Computed values

lithium scandium tetrafluoride (LiScF4) (space group R-3m, no. 166), applied [0001]–[1-100] shear of +1.5% by LAK (remark: doubtful) => electron effective mass 7.39 m_e
ordered Hf0.75Zr0.25O2 (space group Pmm2, no. 25), (100) biaxial strain, ε∥ = +2.25%, ε⊥ = 0 by WC (remark: doubtful: the result may have an error that comes from the set-up or the analysis) => electron effective mass 1.02 m_e
LaLuAl2O6 (space group I-42m) by optB86b-vdW => electron effective mass 0.73 m_e
Sc4AlGaN6 (space group C2, no. 5) by DFT-PBE (remark: doubtful) => electron effective mass 0.36 m_e